First-principles data

With r2SCAN+rVV10, we obtain for buckhornite (Pb2BiAuTe2S3) a F_vib(50 K) of 20 meV atom⁻¹, a F_vib(100 K) of 12 meV atom⁻¹, a F_vib(200 K) of -18 meV atom⁻¹, a F_vib(298 K) of -60 meV atom⁻¹, a F_vib(600 K) of -231 meV atom⁻¹ and a F_vib(1000 K) of -517 meV atom⁻¹.

Calculations on LiTi3S6 (No. 164) with r2SCAN+rVV10 yield a F_vib(50 K) of 45 meV atom⁻¹, a F_vib(100 K) of 43 meV atom⁻¹, a F_vib(200 K) of 31 meV atom⁻¹, a F_vib(298 K) of 10 meV atom⁻¹, a F_vib(600 K) of -95 meV atom⁻¹ and a F_vib(1000 K) of -294 meV atom⁻¹.

With r2SCAN+rVV10, we obtain for La3MgBi5 (P63/mcm) a F_vib(50 K) of 14 meV atom⁻¹, a F_vib(100 K) of 5 meV atom⁻¹, a F_vib(200 K) of -29 meV atom⁻¹, a F_vib(298 K) of -74 meV atom⁻¹, a F_vib(600 K) of -259 meV atom⁻¹ and a F_vib(1000 K) of -564 meV atom⁻¹.

Calculations on β-chromium(III) phosphate with r2SCAN+U yield a F_vib(50 K) of 97 meV atom⁻¹, a F_vib(100 K) of 97 meV atom⁻¹, a F_vib(200 K) of 92 meV atom⁻¹, a F_vib(298 K) of 82 meV atom⁻¹, a F_vib(600 K) of 21 meV atom⁻¹ and a F_vib(1000 K) of -111 meV atom⁻¹.

Calculations on Sr3VO6 (No. 36) with r²SCAN yield a F_vib(50 K) of 57 meV atom⁻¹, a F_vib(100 K) of 54 meV atom⁻¹, a F_vib(200 K) of 41 meV atom⁻¹, a F_vib(298 K) of 20 meV atom⁻¹, a F_vib(600 K) of -84 meV atom⁻¹ and a F_vib(1000 K) of -278 meV atom⁻¹.

With r²SCAN, we obtain for defect spinel Zn2Ti3O8 a F_vib(50 K) of 70 meV atom⁻¹, a F_vib(100 K) of 69 meV atom⁻¹, a F_vib(200 K) of 62 meV atom⁻¹, a F_vib(298 K) of 47 meV atom⁻¹, a F_vib(600 K) of -33 meV atom⁻¹ and a F_vib(1000 K) of -195 meV atom⁻¹.

Calculations on beta-boron suboxide with r²SCAN yield a F_vib(50 K) of 139 meV atom⁻¹, a F_vib(100 K) of 139 meV atom⁻¹, a F_vib(200 K) of 138 meV atom⁻¹, a F_vib(298 K) of 135 meV atom⁻¹, a F_vib(600 K) of 103 meV atom⁻¹ and a F_vib(1000 K) of 16 meV atom⁻¹.

With r²SCAN, we obtain for Zn2SiO4 (I-42m) a F_vib(50 K) of 79 meV atom⁻¹, a F_vib(100 K) of 78 meV atom⁻¹, a F_vib(200 K) of 69 meV atom⁻¹, a F_vib(298 K) of 53 meV atom⁻¹, a F_vib(600 K) of -28 meV atom⁻¹ and a F_vib(1000 K) of -188 meV atom⁻¹.

With r²SCAN, we obtain for bismuth(III) oxide (No. 14) a F_vib(50 K) of 47 meV atom⁻¹, a F_vib(100 K) of 43 meV atom⁻¹, a F_vib(200 K) of 26 meV atom⁻¹, a F_vib(298 K) of -1 meV atom⁻¹, a F_vib(600 K) of -120 meV atom⁻¹ and a F_vib(1000 K) of -336 meV atom⁻¹.

Calculations on vanadyl arsenate (No. 14) with r2SCAN+rVV10 yield a F_vib(50 K) of 81 meV atom⁻¹, a F_vib(100 K) of 80 meV atom⁻¹, a F_vib(200 K) of 72 meV atom⁻¹, a F_vib(298 K) of 58 meV atom⁻¹, a F_vib(600 K) of -19 meV atom⁻¹ and a F_vib(1000 K) of -174 meV atom⁻¹.

Calculations on M'-YTaO4 (P2/c) with r²SCAN yield a F_vib(50 K) of 68 meV atom⁻¹, a F_vib(100 K) of 67 meV atom⁻¹, a F_vib(200 K) of 58 meV atom⁻¹, a F_vib(298 K) of 42 meV atom⁻¹, a F_vib(600 K) of -43 meV atom⁻¹ and a F_vib(1000 K) of -211 meV atom⁻¹.

Calculations on Bi2MgS4 (No. 12) with r²SCAN yield a F_vib(50 K) of 31 meV atom⁻¹, a F_vib(100 K) of 27 meV atom⁻¹, a F_vib(200 K) of 6 meV atom⁻¹, a F_vib(298 K) of -25 meV atom⁻¹, a F_vib(600 K) of -162 meV atom⁻¹ and a F_vib(1000 K) of -404 meV atom⁻¹.

Calculations on CsK2Ag3Bi2 (No. 166) with r2SCAN+rVV10 yield a F_vib(50 K) of 12 meV atom⁻¹, a F_vib(100 K) of 2 meV atom⁻¹, a F_vib(200 K) of -34 meV atom⁻¹, a F_vib(298 K) of -83 meV atom⁻¹, a F_vib(600 K) of -275 meV atom⁻¹ and a F_vib(1000 K) of -591 meV atom⁻¹.

With r2SCAN+rVV10, we obtain for RbNaPb2As2 (No. 156) a F_vib(50 K) of 17 meV atom⁻¹, a F_vib(100 K) of 9 meV atom⁻¹, a F_vib(200 K) of -23 meV atom⁻¹, a F_vib(298 K) of -67 meV atom⁻¹, a F_vib(600 K) of -244 meV atom⁻¹ and a F_vib(1000 K) of -540 meV atom⁻¹.

Calculations on stannite copper manganese tin sulfide (No. 121) with r²SCAN yield a F_vib(50 K) of 35 meV atom⁻¹, a F_vib(100 K) of 31 meV atom⁻¹, a F_vib(200 K) of 13 meV atom⁻¹, a F_vib(298 K) of -16 meV atom⁻¹, a F_vib(600 K) of -145 meV atom⁻¹ and a F_vib(1000 K) of -376 meV atom⁻¹.

With r2SCAN+rVV10, we obtain for C8H24O12Si8 (R-3) a F_vib(50 K) of 190 meV atom⁻¹, a F_vib(100 K) of 189 meV atom⁻¹, a F_vib(200 K) of 182 meV atom⁻¹, a F_vib(298 K) of 171 meV atom⁻¹, a F_vib(600 K) of 115 meV atom⁻¹ and a F_vib(1000 K) of 1 meV atom⁻¹.

With r²SCAN, we obtain for Cs2AgF4 (No. 64) a F_vib(50 K) of 28 meV atom⁻¹, a F_vib(100 K) of 22 meV atom⁻¹, a F_vib(200 K) of -2 meV atom⁻¹, a F_vib(298 K) of -38 meV atom⁻¹, a F_vib(600 K) of -188 meV atom⁻¹ and a F_vib(1000 K) of -447 meV atom⁻¹.

With r²SCAN, we obtain for MgPd2PtO6 (No. 65) a F_vib(50 K) of 73 meV atom⁻¹, a F_vib(100 K) of 72 meV atom⁻¹, a F_vib(200 K) of 65 meV atom⁻¹, a F_vib(298 K) of 51 meV atom⁻¹, a F_vib(600 K) of -27 meV atom⁻¹ and a F_vib(1000 K) of -185 meV atom⁻¹.

With r²SCAN, we obtain for AuGa (Pnma) a F_vib(50 K) of 19 meV atom⁻¹, a F_vib(100 K) of 11 meV atom⁻¹, a F_vib(200 K) of -18 meV atom⁻¹, a F_vib(298 K) of -58 meV atom⁻¹, a F_vib(600 K) of -228 meV atom⁻¹ and a F_vib(1000 K) of -512 meV atom⁻¹.

Calculations on HgAsP (No. 156) with r2SCAN+rVV10 yield a F_vib(50 K) of 25 meV atom⁻¹, a F_vib(100 K) of 15 meV atom⁻¹, a F_vib(200 K) of -18 meV atom⁻¹, a F_vib(298 K) of -62 meV atom⁻¹, a F_vib(600 K) of -238 meV atom⁻¹ and a F_vib(1000 K) of -530 meV atom⁻¹.

With r2SCAN+U, we obtain for NiTa2Te2O10 (No. 2) a F_vib(50 K) of 67 meV atom⁻¹, a F_vib(100 K) of 65 meV atom⁻¹, a F_vib(200 K) of 56 meV atom⁻¹, a F_vib(298 K) of 39 meV atom⁻¹, a F_vib(600 K) of -50 meV atom⁻¹ and a F_vib(1000 K) of -222 meV atom⁻¹.

With r2SCAN+rVV10, we obtain for CaMg2BiAs (P3m1) a F_vib(50 K) of 30 meV atom⁻¹, a F_vib(100 K) of 25 meV atom⁻¹, a F_vib(200 K) of 5 meV atom⁻¹, a F_vib(298 K) of -26 meV atom⁻¹, a F_vib(600 K) of -165 meV atom⁻¹ and a F_vib(1000 K) of -408 meV atom⁻¹.

With r2SCAN+rVV10, we obtain for AlTe (C2/m) a F_vib(50 K) of 33 meV atom⁻¹, a F_vib(100 K) of 28 meV atom⁻¹, a F_vib(200 K) of 6 meV atom⁻¹, a F_vib(298 K) of -26 meV atom⁻¹, a F_vib(600 K) of -165 meV atom⁻¹ and a F_vib(1000 K) of -409 meV atom⁻¹.

With r²SCAN, we obtain for HfTiO4 (P-1) a F_vib(50 K) of 71 meV atom⁻¹, a F_vib(100 K) of 70 meV atom⁻¹, a F_vib(200 K) of 63 meV atom⁻¹, a F_vib(298 K) of 48 meV atom⁻¹, a F_vib(600 K) of -32 meV atom⁻¹ and a F_vib(1000 K) of -193 meV atom⁻¹.

Calculations on TeSe3O (P1) with r2SCAN+rVV10 yield a F_vib(50 K) of 33 meV atom⁻¹, a F_vib(100 K) of 27 meV atom⁻¹, a F_vib(200 K) of 3 meV atom⁻¹, a F_vib(298 K) of -31 meV atom⁻¹, a F_vib(600 K) of -176 meV atom⁻¹ and a F_vib(1000 K) of -428 meV atom⁻¹.

With r2SCAN+rVV10, we obtain for InSbSe (No. 8) a F_vib(50 K) of 21 meV atom⁻¹, a F_vib(100 K) of 14 meV atom⁻¹, a F_vib(200 K) of -14 meV atom⁻¹, a F_vib(298 K) of -54 meV atom⁻¹, a F_vib(600 K) of -219 meV atom⁻¹ and a F_vib(1000 K) of -498 meV atom⁻¹.